Calculated properties

## monoclinic zirconia, oxygen-site nitrogen (N_O), lowest-energy configuration for each charge state
HSE06 results
remark: the supercell may bias an open shell's anisotropy; not checked against measurements
CTL (+4/+2) referenced to the valence band edge, cell volume changed hydrostatically by -1.5%: 1.460 eV
CTL (+4/+2) referenced to the valence band edge, cell volume changed hydrostatically by +1.5%: 1.573 eV
CTL (+4/+2) referenced to the valence band edge, -2% in-plane biaxial strain on (001): 1.618 eV
CTL (+4/+2) referenced to the valence band edge, +2% in-plane biaxial strain on (001): 1.521 eV
Fermi level above E_V at which the stable charge state changes between +4 and +2, at -1% strain under uniaxial stress along [100]: 1.509 eV
Fermi level above E_V at which the stable charge state changes between +4 and +2, at +1% strain under uniaxial stress along [100]: 1.517 eV

## diamond (carbon), substitutional sulfur atom (S_C), lowest-energy configuration for each charge state
HSE06 results
CTL (+1/0) referenced to the valence band edge, cell volume changed hydrostatically by -1.5%: 3.740 eV
CTL (+1/0) referenced to the valence band edge, cell volume changed hydrostatically by +1.5%: 3.714 eV
ε(+1/0) − E_VBM at -2% (001) biaxial strain, lowest-energy orientation: 3.373 eV
ε(+1/0) − E_VBM at +2% (001) biaxial strain, lowest-energy orientation: 3.080 eV
ε(+1/0) − E_VBM for the lowest-energy orientation under [110] uniaxial stress at -1% strain: 3.628 eV
ε(+1/0) − E_VBM for the lowest-energy orientation under [110] uniaxial stress at +1% strain: 3.378 eV

## β-gallium oxide (C2/m), gallium-site calcium (Ca_Ga), lowest-energy configuration for each charge state
HSE06 results
remark: the supercell may bias an open shell's anisotropy; not checked against measurements
CTL (+1/0) referenced to the valence band edge, cell volume changed hydrostatically by -1.5%: 0.477 eV
CTL (+1/0) referenced to the valence band edge, cell volume changed hydrostatically by +1.5%: 0.462 eV
CTL (+1/0) referenced to the valence band edge, +2% in-plane biaxial strain on (001): 0.538 eV
Fermi level above E_V at which the stable charge state changes between +1 and 0, at -1% strain under uniaxial stress along [100]: 0.420 eV
Fermi level above E_V at which the stable charge state changes between +1 and 0, at +1% strain under uniaxial stress along [100]: 0.495 eV

## w-aluminum nitride, aluminum-site iron (Fe_Al), lowest-energy configuration for each charge state
HSE06 results
remark: not checked against measurements
CTL (0/-1) referenced to the valence band edge, cell volume changed hydrostatically by -1.5%: 3.410 eV
CTL (0/-1) referenced to the valence band edge, cell volume changed hydrostatically by +1.5%: 3.316 eV
CTL (0/-1) referenced to the valence band edge, -2% in-plane biaxial strain on (001): 3.635 eV
CTL (0/-1) referenced to the valence band edge, +2% in-plane biaxial strain on (001): 3.065 eV
Fermi level above E_V at which the stable charge state changes between 0 and -1, at -1% strain under uniaxial stress along [100]: 3.410 eV
Fermi level above E_V at which the stable charge state changes between 0 and -1, at +1% strain under uniaxial stress along [100]: 3.316 eV

## α-quartz SiO2 (P3221), Fe on Si's site, in its lowest form at each charge
HSE06 results
remark: the supercell may bias an open shell's anisotropy; not checked against measurements
CTL (+1/0) referenced to the valence band edge, cell volume changed hydrostatically by -1.5%: 0.486 eV
CTL (+1/0) referenced to the valence band edge, cell volume changed hydrostatically by +1.5%: 0.416 eV
CTL (+1/0) referenced to the valence band edge, -2% in-plane biaxial strain on (001): 0.527 eV
CTL (+1/0) referenced to the valence band edge, +2% in-plane biaxial strain on (001): 0.395 eV
ε(+1/0) − E_VBM for the lowest-energy orientation under [100] uniaxial stress at -1% strain: 0.459 eV
ε(+1/0) − E_VBM for the lowest-energy orientation under [100] uniaxial stress at +1% strain: 0.424 eV

## wurtzite gallium nitride, gallium-site beryllium (Be_Ga), lowest-energy configuration for each charge state
HSE06 results
remark: not checked against measurements
CTL (0/-1) referenced to the valence band edge, cell volume changed hydrostatically by -1.5%: 0.344 eV
CTL (0/-1) referenced to the valence band edge, cell volume changed hydrostatically by +1.5%: 0.477 eV
CTL (0/-1) referenced to the valence band edge, -2% in-plane biaxial strain on (001): 0.281 eV
CTL (0/-1) referenced to the valence band edge, +2% in-plane biaxial strain on (001): 0.363 eV
Fermi level above E_V at which the stable charge state changes between 0 and -1, at -1% strain under uniaxial stress along [100]: 0.354 eV
Fermi level above E_V at which the stable charge state changes between 0 and -1, at +1% strain under uniaxial stress along [100]: 0.392 eV

## diamond cubic silicon, arsenic–nitrogen defect pair (As_Si–N_i), lowest-energy configuration for each charge state
HSE06 results
remark: the pair may not be bound
CTL (+2/0) referenced to the valence band edge, cell volume changed hydrostatically by -1.5%: 0.180 eV
CTL (+2/0) referenced to the valence band edge, cell volume changed hydrostatically by +1.5%: 0.160 eV
ε(+2/0) − E_VBM at -2% (001) biaxial strain, lowest-energy orientation: 0.213 eV
ε(+2/0) − E_VBM at +2% (001) biaxial strain, lowest-energy orientation: 0.047 eV
ε(+2/0) − E_VBM for the lowest-energy orientation under [110] uniaxial stress at -1% strain: 0.157 eV
ε(+2/0) − E_VBM for the lowest-energy orientation under [110] uniaxial stress at +1% strain: 0.123 eV

## 4H-SiC (P63mc), Cl on C's site next to interstitial H, in its lowest form at each charge
HSE06 results
remark: not checked against measurements
CTL (+2/+1) referenced to the valence band edge, cell volume changed hydrostatically by -1.5%: 2.268 eV
CTL (+2/+1) referenced to the valence band edge, cell volume changed hydrostatically by +1.5%: 2.216 eV
CTL (+2/+1) referenced to the valence band edge, -2% in-plane biaxial strain on (001): 2.193 eV
CTL (+2/+1) referenced to the valence band edge, +2% in-plane biaxial strain on (001): 2.085 eV
ε(+2/+1) − E_VBM for the lowest-energy orientation under [100] uniaxial stress at -1% strain: 2.183 eV
ε(+2/+1) − E_VBM for the lowest-energy orientation under [100] uniaxial stress at +1% strain: 2.193 eV

## α-alumina (R-3c), aluminum-site gold (Au_Al), lowest-energy configuration for each charge state
HSE06 results
remark: the supercell may bias an open shell's anisotropy; not checked against measurements
CTL (0/-1) referenced to the valence band edge, cell volume changed hydrostatically by -1.5%: 3.761 eV
CTL (0/-1) referenced to the valence band edge, cell volume changed hydrostatically by +1.5%: 3.634 eV
CTL (0/-1) referenced to the valence band edge, -2% in-plane biaxial strain on (001): 3.821 eV
CTL (0/-1) referenced to the valence band edge, +2% in-plane biaxial strain on (001): 3.364 eV
ε(0/-1) − E_VBM for the lowest-energy orientation under [100] uniaxial stress at -1% strain: 3.685 eV
ε(0/-1) − E_VBM for the lowest-energy orientation under [100] uniaxial stress at +1% strain: 3.603 eV

## monoclinic hafnium oxide (P21/c), ruthenium interstitial (Ru_i), lowest-energy configuration for each charge state
HSE06 results
remark: the supercell may bias an open shell's anisotropy; not checked against measurements
CTL (+1/0) referenced to the valence band edge, cell volume changed hydrostatically by -1.5%: 3.900 eV
CTL (+1/0) referenced to the valence band edge, cell volume changed hydrostatically by +1.5%: 3.850 eV
CTL (+1/0) referenced to the valence band edge, -2% in-plane biaxial strain on (001): 4.077 eV
CTL (+1/0) referenced to the valence band edge, +2% in-plane biaxial strain on (001): 3.733 eV
Fermi level above E_V at which the stable charge state changes between +1 and 0, at -1% strain under uniaxial stress along [100]: 3.974 eV
Fermi level above E_V at which the stable charge state changes between +1 and 0, at +1% strain under uniaxial stress along [100]: 3.756 eV

## bromellite (beryllium oxide), vacancy–vacancy defect pair (Vac_O–Vac_O), lowest-energy configuration for each charge state
HSE06 results
remark: not checked against measurements
CTL (+2/+1) referenced to the valence band edge, cell volume changed hydrostatically by -1.5%: 3.871 eV
CTL (+2/+1) referenced to the valence band edge, cell volume changed hydrostatically by +1.5%: 4.027 eV
CTL (+2/+1) referenced to the valence band edge, -2% in-plane biaxial strain on (001): 3.725 eV
CTL (+2/+1) referenced to the valence band edge, +2% in-plane biaxial strain on (001): 4.070 eV
ε(+2/+1) − E_VBM for the lowest-energy orientation under [100] uniaxial stress at -1% strain: 3.914 eV
ε(+2/+1) − E_VBM for the lowest-energy orientation under [100] uniaxial stress at +1% strain: 3.972 eV

## anatase (titanium dioxide), titanium-site iron (Fe_Ti), lowest-energy configuration for each charge state
HSE06 results
remark: the supercell may bias an open shell's anisotropy; a charge isn't stable at this strain; not checked against measurements
CTL (-1/-2) referenced to the valence band edge, cell volume changed hydrostatically by -1.5%: 3.751 eV

## ZB indium phosphide, indium-site copper (Cu_In), lowest-energy configuration for each charge state
HSE06 results
CTL (-1/-2) referenced to the valence band edge, cell volume changed hydrostatically by -1.5%: 0.671 eV
CTL (-1/-2) referenced to the valence band edge, cell volume changed hydrostatically by +1.5%: 0.662 eV
ε(-1/-2) − E_VBM at -2% (001) biaxial strain, lowest-energy orientation: 0.660 eV
ε(-1/-2) − E_VBM at +2% (001) biaxial strain, lowest-energy orientation: 0.640 eV
ε(-1/-2) − E_VBM for the lowest-energy orientation under [110] uniaxial stress at -1% strain: 0.654 eV
ε(-1/-2) − E_VBM for the lowest-energy orientation under [110] uniaxial stress at +1% strain: 0.661 eV

## zinc-blende aluminum arsenide, arsenic-site oxygen (O_As), lowest-energy configuration for each charge state
HSE06 results
remark: a charge isn't stable at this strain; not checked against measurements
CTL (0/-1) referenced to the valence band edge, cell volume changed hydrostatically by -1.5%: 1.392 eV
ε(0/-1) − E_VBM at -2% (001) biaxial strain, lowest-energy orientation: 1.105 eV
ε(0/-1) − E_VBM at +2% (001) biaxial strain, lowest-energy orientation: 1.230 eV
ε(0/-1) − E_VBM for the lowest-energy orientation under [110] uniaxial stress at -1% strain: 1.332 eV
ε(0/-1) − E_VBM for the lowest-energy orientation under [110] uniaxial stress at +1% strain: 1.365 eV

## rhombohedral perovskite lanthanum aluminate, vacancy–vacancy defect pair (Vac_Al–Vac_O), lowest-energy configuration for each charge state
HSE06 results
remark: rough, as the host's stress is far from linear; the supercell may bias an open shell's anisotropy; not checked against measurements
CTL (-2/-3) referenced to the valence band edge, cell volume changed hydrostatically by -1.5%: 4.742 eV
CTL (-2/-3) referenced to the valence band edge, cell volume changed hydrostatically by +1.5%: 4.667 eV
CTL (-2/-3) referenced to the valence band edge, +2% in-plane biaxial strain on (001): 4.575 eV
ε(-2/-3) − E_VBM for the lowest-energy orientation under [100] uniaxial stress at -1% strain: 4.623 eV
ε(-2/-3) − E_VBM for the lowest-energy orientation under [100] uniaxial stress at +1% strain: 4.664 eV

## ZrSiO4 (I41/amd), P on Si's site, in its lowest form at each charge
HSE06 results
remark: not checked against measurements
CTL (+1/-1) referenced to the valence band edge, cell volume changed hydrostatically by -1.5%: 5.731 eV
CTL (+1/-1) referenced to the valence band edge, cell volume changed hydrostatically by +1.5%: 5.587 eV
CTL (+1/-1) referenced to the valence band edge, -2% in-plane biaxial strain on (001): 5.677 eV
CTL (+1/-1) referenced to the valence band edge, +2% in-plane biaxial strain on (001): 5.633 eV
ε(+1/-1) − E_VBM for the lowest-energy orientation under [100] uniaxial stress at -1% strain: 5.661 eV
ε(+1/-1) − E_VBM for the lowest-energy orientation under [100] uniaxial stress at +1% strain: 5.656 eV

## hexagonal lanthanum oxide, lanthanum-site titanium (Ti_La), lowest-energy configuration for each charge state
HSE06 results
remark: the supercell may bias an open shell's anisotropy; not checked against measurements
CTL (+2/+1) referenced to the valence band edge, cell volume changed hydrostatically by -1.5%: 0.538 eV
CTL (+2/+1) referenced to the valence band edge, cell volume changed hydrostatically by +1.5%: 0.592 eV
CTL (+2/+1) referenced to the valence band edge, -2% in-plane biaxial strain on (001): 0.459 eV
CTL (+2/+1) referenced to the valence band edge, +2% in-plane biaxial strain on (001): 0.566 eV
ε(+2/+1) − E_VBM for the lowest-energy orientation under [100] uniaxial stress at -1% strain: 0.540 eV
ε(+2/+1) − E_VBM for the lowest-energy orientation under [100] uniaxial stress at +1% strain: 0.587 eV

## zinc-blende Si0.5Ge0.5, fluorine–oxygen defect pair (F_i–O_i), ordered alloy, lowest-energy configuration for each charge state
HSE06 results
remark: not checked against measurements
CTL (+1/-1) referenced to the valence band edge, cell volume changed hydrostatically by -1.5%: 0.409 eV
CTL (+1/-1) referenced to the valence band edge, cell volume changed hydrostatically by +1.5%: 0.472 eV
ε(+1/-1) − E_VBM at -2% (001) biaxial strain, lowest-energy orientation: 0.301 eV
ε(+1/-1) − E_VBM at +2% (001) biaxial strain, lowest-energy orientation: 0.326 eV
ε(+1/-1) − E_VBM for the lowest-energy orientation under [110] uniaxial stress at -1% strain: 0.358 eV
ε(+1/-1) − E_VBM for the lowest-energy orientation under [110] uniaxial stress at +1% strain: 0.410 eV

## monoclinic IGZO (P2/m), lithium–tin defect pair (Li_Zn–Sn_In), cation-ordered supercell, global-minimum configuration found per charge state
HSE06 results
remark: the pair may not be bound; the supercell may bias an open shell's anisotropy; not checked against measurements
CTL (+1/0) referenced to the valence band edge, cell volume changed hydrostatically by -1.5%: 0.182 eV
CTL (+1/0) referenced to the valence band edge, cell volume changed hydrostatically by +1.5%: 0.292 eV
CTL (+1/0) referenced to the valence band edge, +2% in-plane biaxial strain on (001): 0.190 eV
Fermi level above E_V at which the stable charge state changes between +1 and 0, at -1% strain under uniaxial stress along [100]: 0.242 eV
Fermi level above E_V at which the stable charge state changes between +1 and 0, at +1% strain under uniaxial stress along [100]: 0.234 eV

## α-germanium, substitutional tantalum atom (Ta_Ge), lowest-energy configuration for each charge state
HSE06 results
CTL (0/-1) referenced to the valence band edge, cell volume changed hydrostatically by -1.5%: 0.329 eV
CTL (0/-1) referenced to the valence band edge, cell volume changed hydrostatically by +1.5%: 0.318 eV
ε(0/-1) − E_VBM at -2% (001) biaxial strain, lowest-energy orientation: 0.293 eV
ε(0/-1) − E_VBM at +2% (001) biaxial strain, lowest-energy orientation: 0.180 eV
ε(0/-1) − E_VBM for the lowest-energy orientation under [110] uniaxial stress at -1% strain: 0.274 eV
ε(0/-1) − E_VBM for the lowest-energy orientation under [110] uniaxial stress at +1% strain: 0.287 eV

## tetragonal germanium dioxide, vacancy–hydrogen defect pair (Vac_Ge–H_i), lowest-energy configuration for each charge state
HSE06 results
remark: the supercell may bias an open shell's anisotropy; not checked against measurements
CTL (-2/-3) referenced to the valence band edge, cell volume changed hydrostatically by -1.5%: 1.775 eV
CTL (-2/-3) referenced to the valence band edge, cell volume changed hydrostatically by +1.5%: 1.706 eV
CTL (-2/-3) referenced to the valence band edge, -2% in-plane biaxial strain on (001): 1.806 eV
CTL (-2/-3) referenced to the valence band edge, +2% in-plane biaxial strain on (001): 1.680 eV
ε(-2/-3) − E_VBM for the lowest-energy orientation under [100] uniaxial stress at -1% strain: 1.763 eV
ε(-2/-3) − E_VBM for the lowest-energy orientation under [100] uniaxial stress at +1% strain: 1.745 eV

## wurtzite zinc oxide, vacancy–hydrogen defect pair (Vac_Zn–H_i), lowest-energy configuration for each charge state
HSE06 results
remark: not checked against measurements
CTL (0/-1) referenced to the valence band edge, cell volume changed hydrostatically by -1.5%: 0.664 eV
CTL (0/-1) referenced to the valence band edge, cell volume changed hydrostatically by +1.5%: 0.727 eV
CTL (0/-1) referenced to the valence band edge, -2% in-plane biaxial strain on (001): 0.631 eV
CTL (0/-1) referenced to the valence band edge, +2% in-plane biaxial strain on (001): 0.761 eV
ε(0/-1) − E_VBM for the lowest-energy orientation under [100] uniaxial stress at -1% strain: 0.673 eV
ε(0/-1) − E_VBM for the lowest-energy orientation under [100] uniaxial stress at +1% strain: 0.691 eV

## Si2N2O (Cmc21), Cu on Si's site, in its lowest form at each charge
HSE06 results
remark: the supercell may bias an open shell's anisotropy; not checked against measurements
CTL (-1/-2) referenced to the valence band edge, cell volume changed hydrostatically by -1.5%: 2.657 eV
CTL (-1/-2) referenced to the valence band edge, cell volume changed hydrostatically by +1.5%: 2.511 eV
CTL (-1/-2) referenced to the valence band edge, -2% in-plane biaxial strain on (001): 2.796 eV
CTL (-1/-2) referenced to the valence band edge, +2% in-plane biaxial strain on (001): 2.447 eV
Fermi level above E_V at which the stable charge state changes between -1 and -2, at -1% strain under uniaxial stress along [100]: 2.605 eV
Fermi level above E_V at which the stable charge state changes between -1 and -2, at +1% strain under uniaxial stress along [100]: 2.560 eV

## periclase (magnesium oxide), fluorine–hydrogen defect pair (F_O–H_i), lowest-energy configuration for each charge state
HSE06 results
remark: the pair may not be bound; not checked against measurements
CTL (+2/0) referenced to the valence band edge, cell volume changed hydrostatically by -1.5%: 3.743 eV
CTL (+2/0) referenced to the valence band edge, cell volume changed hydrostatically by +1.5%: 3.696 eV
ε(+2/0) − E_VBM at -2% (001) biaxial strain, lowest-energy orientation: 3.698 eV
ε(+2/0) − E_VBM at +2% (001) biaxial strain, lowest-energy orientation: 3.646 eV
ε(+2/0) − E_VBM for the lowest-energy orientation under [110] uniaxial stress at -1% strain: 3.688 eV
ε(+2/0) − E_VBM for the lowest-energy orientation under [110] uniaxial stress at +1% strain: 3.657 eV